According to r²SCAN+rVV10, Cu2HgSiS4(110) with a Bi(0001) overlayer (remark: this method failed a lab check: work of separation) has a work of separation of 0.367 J/m².
At the r²SCAN+rVV10 level, P21/m ZrTe3(001) on P63/mmc Ru(0001) shows a work of separation of 1.83 J/m², a shortest distance across of 2.65 Å and a contact potential of -0.127 eV.
According to r²SCAN+rVV10, P-62m Pd2Si(11-21) on Fm-3m Pt(111) has a work of separation of 3.91 J/m², a shortest distance across of 2.34 Å and a contact potential of -0.770 eV.
According to r²SCAN+rVV10, Pnma SrGd2O4(100) on Fd-3m Ge(111), fit 3 has a work of separation of 0.993 J/m², a shortest distance across of 1.87 Å and an interface dipole of -2.71 eV.
According to r²SCAN+rVV10, CuGaS2(110) with a Bi2Sn2O7(110) overlayer has a work of separation of 0.687 J/m², a shortest distance across of 1.86 Å and an interface dipole of -0.896 eV.
According to r²SCAN+rVV10, Pnma GdGaO3(100) on R-3c NdAlO3(10-14) has a work of separation of 3.42 J/m², a shortest distance across of 1.88 Å and an interface dipole of -0.395 eV.
At the r²SCAN+rVV10 level, KErTe2(0001) with a hexagonal BN(0001) overlayer, lattice match 2 shows a work of separation of 0.205 J/m², a shortest distance across of 3.29 Å and an interface dipole of 0.0696 eV.
According to r²SCAN+rVV10, PtAs2(110) with a ZnGa2O4(110) overlayer, lattice match 2 has a work of separation of 1.32 J/m², a shortest distance across of 2.07 Å and an interface dipole of 0.684 eV.
According to r²SCAN+rVV10, BeS(110) with an YCu5(0001) overlayer (remark: this method failed a lab check: work of separation) has a work of separation of 1.15 J/m².
At the r²SCAN+rVV10 level, TaB2(0001) with a CuAl2(110) overlayer, lattice match 3 shows a work of separation of 3.92 J/m², a shortest distance across of 2.65 Å and a contact potential of -0.461 eV.
According to r²SCAN+rVV10, TaC(100) with an Ag2F(01-11) overlayer has a work of separation of 1.96 J/m², a shortest distance across of 2.03 Å and a contact potential of 1.08 eV.
At the r²SCAN+rVV10 level, Nd2O2Se(0001) with an Au(111) overlayer (remark: this method failed a lab check: work of separation) shows a work of separation of 0.891 J/m².
According to r²SCAN+rVV10, Y2BiO2(001) with an Ag(100) overlayer, lattice match 3 has a work of separation of 2.25 J/m², a shortest distance across of 2.91 Å and a contact potential of 0.237 eV.
At the r²SCAN+rVV10 level, HfGe2(021) with an YPd3(110) overlayer shows a work of separation of 3.21 J/m², a shortest distance across of 2.41 Å and a contact potential of -0.201 eV.
At the r²SCAN+rVV10 level, PrSF(001) with a BaO(100) overlayer shows a work of separation of 0.569 J/m², a shortest distance across of 3.23 Å and an interface dipole of -1.23 eV.
At the r²SCAN+rVV10 level, P63/mmc MoTe2(0001) on I41/a ZrGeO4(112) shows a work of separation of 0.451 J/m², a shortest distance across of 3.11 Å and an interface dipole of -0.440 eV.